DFT results

Formula, Space group, System, Theory, Remark, Result
α-quartz SiO2, P3_221, "P-for-Si substitution complexed with a C-for-O substitution (P(Si)–C(O)), charge +1, C1 symmetry, atom: the defect's C, with 1 P and 1 Si as neighbours", RPBE at r2SCAN's lattice, -, Einstein frequency along the stiffest axis (all other atoms fixed) 1008 cm-1
gaseous POCl3, -, name: phosphoryl chloride, ωB97X-D3(BJ), -, vibrational zero-point energy 0.274 eV; lowest harmonic wavenumber ν̃_min 191 cm-1; max. harmonic vib. freq. 1358 cm-1
the reaction Ru(C6H6)* + O* → Ru(cyclo[CCHCHCHCHCH])* + OH* on Ru(0001), -, -, harmonic transition-state theory on r2SCAN+rVV10//rev-vdW-DF2, the same calculation in rev-vdW-DF2 missed its lab check on barriers, "log10 of the forward rate constant in site⁻¹ s⁻¹ at 200 °C and unit coverages -6.2; log10 of the forward rate constant in site⁻¹ s⁻¹ at 300 °C and unit coverages -3.0; log10 of the forward rate constant in site⁻¹ s⁻¹ at 400 °C and unit coverages -0.7; log10 of the reverse rate coefficient in s⁻¹ per surface site at 300 °C, for unit coverages of the reacting species 1.4"
transition-state structure for O diffusing into the W(110) slab, -, "1.8 O atoms/nm², between its most stable site on the surface and that 2.15 to 4.3 Å deep", rev-vdW-DF2, -, largest atomic displacement in the host lattice 0.29 Å; elastic energy of the host crystal 1.86 eV
gaseous RuH(CO)4⁺, -, cation of: tetracarbonylhydridoruthenium, ωB97M-V//ωB97X-D3(BJ), -, ground-state spin multiplicity (2S + 1) 1
amorphous InGaZnO4 of low density (5.24 g/cm³), -, "In atom (bonded to 6 O; 3.42 Å from the defect) at an O vacancy holding two H (charge +2; as one H on metal and a hydroxyl; the missing O was bonded to 2 Ga and 1 Zn; nearest metals Ga at 1.9 Å, Ga at 1.9 Å, Zn at 2.6 Å, In at 3.6 Å and Ga at 3.8 Å)", r2SCAN meta-GGA, "not checked against measurements; a learned potential made the glass; without the cell's charged background, about 0.2 eV higher per unit of positive charge; with the core hole its sign may differ", initial-state In 1s binding energy relative to the average for indium in the defect-free film -0.27 eV; initial-state In 1s core-level shift (CLS) from the same atom's binding energy in the pristine structure 0.13 eV
wurtzite AlN, P63mc, "Zr on Al's site next to a vacancy of N, in its lowest form at each charge", DD-r2SCAN, not checked against measurements, "lowest principal elastic dipole moment at charge 0 (positive sign: defect expands the lattice) 5.1 eV; intermediate eigenvalue of the elastic dipole tensor in charge state 0 (positive for lattice expansion) 8.2 eV; elastic dipole tensor, max. principal value (q = 0, > 0 for expansion) 13.7 eV"
alpha-Al2O3, R-3c, "C on Al's site next to N on O's site, charge -2, atom: N with 1 C at 1.22 Å and 3 Al at 1.91 to 2.10 Å, part of the defect", r2SCAN meta-GGA, -, N Bader charge q (ground state) -2.00 e
"HfO2(-111) (monoclinic, hydroxylated, 2.3 terminal OH nm⁻² + 2.3 bridging OH nm⁻²)", -, "Si atom (in C3H9Si; bonded to 3 C, and to O of the surface) of reacted SiMe3(OMe) (split into C3H9Si (on O) and CH3O (on Hf)), coverage 0.76 per nm²", HSE06 ΔSCF on r2SCAN+rVV10 geometries, "its lab check passed, but had no case like this; other products may be lower", "Si 2p3/2 binding energy (referenced to the vacuum level of the adsorbate-free surface, calibrated to one measured line) 106.24 eV"
zincblende GaP, F-43m, "As-for-P substitution (As(P)), neutral, 1e20 defects/cm³", r2SCAN + T-matrix and Boltzmann transport, this method missed its lab check, mean phonon-defect scattering rate τ⁻¹ at a frequency of 0.5 THz 0.0038 ns⁻¹; mean phonon-defect scattering rate τ⁻¹ at a frequency of 1 THz 0.072 ns⁻¹; mean phonon-defect scattering rate τ⁻¹ at a frequency of 1.5 THz 0.51 ns⁻¹; mean phonon-defect scattering rate τ⁻¹ at a frequency of 2 THz 3.3 ns⁻¹; mean phonon-defect scattering rate τ⁻¹ at a frequency of 3 THz 28 ns⁻¹
"initially bare GaN(10-10), after adsorbing 2.0 F per nm²", -, "reaction HF(g) → F(surface) + 1/2 H2(g), 0.99 nm² cell", RPBE//r2SCAN+rVV10, not checked against measurements, mean energy of reaction for building up this coverage from zero 0.16 eV
bixbyite In2O3, -, "Ga-for-In substitution (Ga(In)), charge +1, spin 1/2, on the In site with 6 O at a mean 2.18 Å, about C1 symmetry, nucleus: Ga with 6 O at 1.97 to 2.13 Å, part of the defect, 2.13 Å from the atom with the most spin", r2SCAN on HSE06 geometries, the isotropic part lacks core polarization; in a test radical the isotropic part was over 25% off the all-electron value, ⁶⁹Ga isotropic hyperfine coupling -45.6 MHz; dipolar hyperfine coupling T(⁶⁹Ga) (A∥ = A_iso + 2T) -0.75 MHz
Al/Sc-terminated Al3Sc(111) with adsorbed cyclo-C(CH2)CCHCHCH, -, -, optB88-vdW//rev-vdW-DF2, the same calculation in rev-vdW-DF2 missed its lab check, E_form using CH4 gas and H2 gas as references 5.83 eV
the gas-phase dissociation MoOBr3⁻ → MoBr3 + O⁻, -, -, ωB97M-V//ωB97X-D3(BJ), "not checked against measurements; unsure, as CCSD(T) disagrees", 0 K dissociation energy 7.76 eV
one Fe atom on a free-standing trigonal-prismatic (1H) MoTe2 monolayer lacking one Te atom in the upper face and the Te atom directly beneath it, -, "where it lands, in a periodic sheet of 61 atoms", r2SCAN+rVV10, -, "absolute HOMO level on the vacuum scale, atom side -4.65 eV; E_LUMO − E_vac (atom side) -4.05 eV"
the aqueous cleavage of the Si-O bond of Si(CH2Cl)(OH)2-OSiH3 (a cluster model of a low-k film or a silane's monolayer) by H3PO4, -, "3 further explicit waters, etchant at 1 mol/L, associative path", LC-ωPBE-D3(BJ)/SMD//B3LYP-D4, this method missed its lab check; the change with temperature is unreliable, log10 of the reaction rate per bond in 1/s from the Eyring equation at 80 °C with 1 M etchant -0.4; log10 of the reaction rate per bond in 1/s from the Eyring equation at 160 °C with 1 M etchant -0.1
gas-phase ion-pair formation e⁻ + MoCl2(PMe3) → MoCl(PMe3)⁺ + Cl⁻ + e⁻, -, -, B2GP-PLYP-D3(BJ)//ωB97X-D3(BJ), not checked against measurements, 0 K thermochemical limit for the reaction 6.99 eV
Be-doped rock-salt MgO (3 Be replacing Mg in 16 formula units), -, "lowest arrangement found, stress-free, space group Cm", r2SCAN+rVV10, not checked against measurements, mean Mg–X distance (X = bonded atom) 2.085 Å; shortest Mg–ligand distance 2.004 Å; effective co-ordination number of magnesium 5.9; greatest distance of any Mg atom from its ideal site 0.16 Å; mean Be–X distance (X = bonded atom) 1.592 Å; shortest Be–ligand distance 1.573 Å
gas-phase dissociation C4F10⁺ → C2F5⁺ + C2F5, -, parent molecule: decafluorobutane, ωB97M-V//ωB97X-D3(BJ), not checked against measurements, 0 K dissociation energy 0.89 eV
clean (111) facet of Cu, -, "reaction HfCp(NMe2)3 → C11H22HfN3* + H* (by C-H scission; HfCp(NMe2)3 = (cyclopentadienyl)tris(dimethylamido)hafnium), 0.88 nm² cell", optB88-vdW//r2SCAN+rVV10, r2SCAN+rVV10 missed its lab check on barriers, ΔE‡ relative to the separated reactants -0.53 eV
MoN, Pnma, -, r2SCAN meta-GGA, -, bulk modulus from uniform scaling of the cell at fixed fractional coordinates 370 GPa
gas-phase reaction Al(tBu)3 + HF → Al(tBu)2F + isobutane, -, -, ωB97M(2)//PBE0-D3(BJ), -, reaction enthalpy at 298 K -222.2 kJ/mol
one neon atom on defect-free free-standing hexagonal bilayer SiO2, -, in its physisorption well, r2SCAN+rVV10, -, perpendicular distance to the sheet mid-plane 3.81 Å; Bader charge q on the Ne atom -0.01 e; shortest distance between the guest Ne and the O atoms of the sheet 3.09 Å; displacement of the most displaced sheet atom 0.01 Å; net spin magnetisation 0.00 μB
ZnO, P6_3mc, "Na occupying an interstitial site at the IDB* polarity inversion boundary parallel to (10-10), charge +1", r2SCAN meta-GGA, not checked against measurements, "segregation energy for the most stable site in the planar fault, with negative values meaning binding -0.770 eV"
gaseous Hf(OEt)3⁻, -, "singlet, anion of: triethoxohafnium", ωB97X-D3(BJ), -, Hirshfeld atomic charge of Hf 0.12 e; Hirshfeld charge on each ethoxo ligand -0.37 e
uncharged aqueous species [Mg(C6H4O2)(H2O)4], -, "octahedral, singlet, ligand bound by 2 phenolic O; ligand, in any protonation state: catecholate", ωB97M-V/SMD//B3LYP-D4 with 12 explicit outer waters, -, sum of IAO charges on the outer-shell water molecules -0.05 e
surface reaction MoO2Cl2(ads) + BH2(ads) → MoO2Cl(ads) + BH2Cl(ads) on Mo(111), -, -, harmonic transition-state theory on optB88-vdW//rev-vdW-DF2, "the same calculation in rev-vdW-DF2 missed its lab check on barriers; the saddle has no imaginary mode on a rigid slab; the barrier may be too low, as DFT didn't follow the whole path; the saddle is mainly another motion than the bond's breaking", "log10 of the forward rate constant in site⁻¹ s⁻¹ at 200 °C and unit coverages -3.6; log10 of the forward rate constant in site⁻¹ s⁻¹ at 300 °C and unit coverages -0.6; log10 of the forward rate constant in site⁻¹ s⁻¹ at 400 °C and unit coverages 1.5; log10 of the reverse rate coefficient in s⁻¹ per surface site at 300 °C, for unit coverages of the reacting species 2.6"
oxidative reaction between the HO2⁻ ion and the Si–H bond of Si(GeH3)2(OH)–H (model cluster for SiGe) in aqueous medium, -, "3 further explicit waters, etchant at 1 mol/L, multistep oxidation", r2SCAN-D4/SMD//B3LYP-D4, this method missed its lab check, "ΔG‡(25 °C, largest rise from reactants or any earlier minimum) 37.6 kJ/mol; log10 of the reaction rate per bond in 1/s from the Eyring equation at 25 °C with 1 M etchant 6.2"
polar orthorhombic ZrO2 (space group 29) with a cation-site Ce fraction of 3.12%, -, "stress-free, one quasi-random Zr31CeO64 cell, uniform polarization reversal with oxygen crossing the cation planes, through Pbcm", DFT (PBEsol), not checked against measurements, ferroelectric switching barrier 134.4 meV per formula unit; total energy change on polarization reversal with the dopant configuration frozen -0.1 meV per formula unit; Ps = ΔP/2 along the c axis 67.2 μC cm⁻²
"solid Ti(C12H20N)(C7H7) (C12H20N has SMILES CC(C)(C)c1ccc(C(C)(C)C)[n-]1, C7H7 has SMILES C1=CC=C[CH-]C=C1)", -, "molecular crystal, space group P21/c, 4 formula units per primitive cell, hypothetical packing copied from the Zr analogue", r2SCAN-D4//rev-vdW-DF2, the same calculation in rev-vdW-DF2 missed its lab check on differences between like compounds, magnitude of the static lattice energy (vibrations neglected) 104.2 kJ/mol; sublimation enthalpy at 298 K from the static energy with a −2RT correction 99.2 kJ/mol; D4 London dispersion contribution to the sublimation energy (no vibrations) 69.7 kJ/mol
gas-phase reaction ZnCl(NEtMe) → ZnCl(NHMe) + C2H4, -, -, ωB97M(2)//PBE0-D3(BJ), not checked against measurements, reaction enthalpy at 298 K 86.9 kJ/mol
diamond cubic Si, Fd-3m, "Fe on Si's site, charge -1, spin 5/2, about Td symmetry, nucleus: Fe with 4 Si at 2.39 Å, part of the defect and with the most spin", PBEsol on HSE06 geometries, "transition-metal guests' couplings missed their lab check; not a gapped ground state in this method; the orbital term is left out, and may be large", A_iso(⁵⁷Fe) -3.06 MHz; b(⁵⁷Fe) in A∥ = a + 2b 0.00 MHz